Simulation summary

Formula, Symmetry, System, Theory, Room-temperature linewidth of the acceptor emission band [eV], Huang-Rhys factor of the defect
La2SrSe4, I-42d, arsenic substitutional on selenium (As_{Se}), "the study of a defect (r²SCAN, along one configuration coordinate)", 0.40, 30.2
PaON, Pnma, carbon substitutional on nitrogen (C_{N}), "the study of a defect (r²SCAN, along one configuration coordinate)", 0.39, 7.4
Al3SbBr6, P21, beryllium substitutional on aluminum (Be_{Al}), "the study of a defect (r²SCAN+rVV10, along one configuration coordinate)", 0.48, 19.6
SiTe2, I-42d, Sb on Te's site, "the study of a defect (r²SCAN, along one configuration coordinate)", 0.28, 7.2
ZrCd2SiN4, Pc, carbon substitutional on nitrogen (C_{N}), "the study of a defect (r²SCAN, along one configuration coordinate)", 0.43, 7.3
PaAlBa2O6, Fm-3m, nitrogen substitutional on oxygen (N_{O}), r2SCAN, 0.62, 16.3
Be2TeSe, Pmc21, antimony substitutional on tellurium (Sb_{Te}), "the study of a defect (r²SCAN+rVV10, along one configuration coordinate)", 0.36, 7.0
GeS2, Ibam, P on S's site, "the study of a defect (r²SCAN+rVV10, along one configuration coordinate)", 0.33, 8.5
GaSc2Cu3O6, P63/mcm, nitrogen substitutional on oxygen (N_{O}), "the study of a defect (r²SCAN, along one configuration coordinate)", 0.42, 6.1
BeZn3Se4, I-42m, arsenic substitutional on selenium (As_{Se}), "the study of a defect (r²SCAN+rVV10, along one configuration coordinate)", 0.32, 10.4
RhLaO3, Pnma, nitrogen substitutional on oxygen (N_{O}), "the study of a defect (r²SCAN, along one configuration coordinate)", 0.36, 8.0
In2SrS4, I422, cadmium substitutional on indium (Cd_{In}), "the study of a defect (r²SCAN+rVV10, along one configuration coordinate)", 0.43, 31.8